First-principles data

CuAgAu₃ [#12]; DFT (r2SCAN); plasma frequency ω_p 7.55 eV; √⟨v_F²⟩ 11.5 ×10⁵ m/s; resistivity–mean free path product (ρλ) 10.3 ×10⁻¹⁶ Ω m²; ω_p,min 7.25 eV; maximum plasma energy ħω_p 7.93 eV; electrical resistivity times electron mean free path (ρ·λ) for transport along the best axis 8.78 ×10⁻¹⁶ Ω m²
SrCuPu2N4 [Cmcm]; DFT (r2SCAN); plasma frequency ω_p 1.28 eV; √⟨v_F²⟩ 1.38 ×10⁵ m/s; resistivity–mean free path product (ρλ) 46.1 ×10⁻¹⁶ Ω m²; ω_p,min 1.14 eV; maximum plasma energy ħω_p 1.38 eV; electrical resistivity times electron mean free path (ρ·λ) for transport along the best axis 39.0 ×10⁻¹⁶ Ω m²